When the (11-20) surface plane of Ba4Rh2AuZn (space group P-6m2) (6.8 Å thick) is calculated with PET-OMat-S (machine-learned potential), the surface energy is 0.42 J/m².
We ran PET-OMat-S (machine-learned potential) on the (10-10) surface plane of ZrPd4Al3 (space group R-3m) (3.8 Å thick) and found that its surface energy is 1.48 J/m².
We ran DFT-r2SCAN on the (110) surface plane of Ir2CoPt (space group P4mm) (7.6 Å thick) (remark: doubtful: it includes the strain energy of another functional's geometry) and found that its surface energy is 2.69 J/m².
We ran DFT-HSE06 on the (11-20) surface plane of In3PSb2 (space group P-3m1) (8.0 Å thick) (remark: doubtful: it includes the strain energy of another functional's geometry) and found that its surface energy is 0.45 J/m².
We ran DFT-HSE06 on the (10-10) surface plane of YAuSi (space group P-62m) (6.0 Å thick) (remark: doubtful: it includes the strain energy of another functional's geometry) and found that its surface energy is 1.64 J/m².
We ran r2SCAN+rVV10 on the (11-20) surface of RbMgCrF6 (space group P312) (7.8 Å film) (remark: doubtful: it includes the strain energy of another functional's geometry) and found that its surface energy is 0.80 J/m².
When the (10-11) surface of LaBiO3 (space group R-3) (10.2 Å film) is calculated with DFT-HSE06, the surface energy is 0.65 J/m².
We ran r2SCAN+SOC on the (001) surface of K2UO4 (space group I4/mmm) (19.8 Å film) (remark: doubtful: it includes the strain energy of another functional's geometry) and found that its surface energy is 0.23 J/m².
We ran WC on the (100) surface plane of V5Au (space group Cmmm) (4.4 Å thick) (remark: doubtful: it includes the strain energy of another functional's geometry) and found that its surface energy is 2.56 J/m².
When the (101) surface plane of ZnAl2Se4 (space group I-42m) (9.7 Å thick) is calculated with DFT-PBEsol, the surface energy is 0.60 J/m².
When the (100) surface of CsCNSe (space group Pnma) (12.1 Å film) is calculated with BLYP (remark: doubtful: it includes the strain energy of another functional's geometry), the surface energy is 0.04 J/m².
We ran DFT-r2SCAN on the (100) surface plane of Pd3In2As (space group Cmc21) (11.6 Å thick) (remark: doubtful: it includes the strain energy of another functional's geometry) and found that its surface energy is 1.07 J/m².
When the (11-20) surface of AgMnSe2 (space group P-3m1) (5.6 Å film) is calculated with DFT-r2SCAN, the surface energy is 0.56 J/m².
When the (100) surface plane of Pb4SnSSe4 (space group C2/m) (12.3 Å thick) is calculated with DFT-HSE06, the surface energy is 0.30 J/m².
When the (11-20) surface plane of HfPd2P2 (space group P-3m1) (3.9 Å thick) is calculated with DFT-PBEsol, the surface energy is 1.28 J/m².
When the (010) surface plane of LaY5Bi6 (space group C2/m) (20.0 Å thick) is calculated with DFT-PBEsol, the surface energy is 1.06 J/m².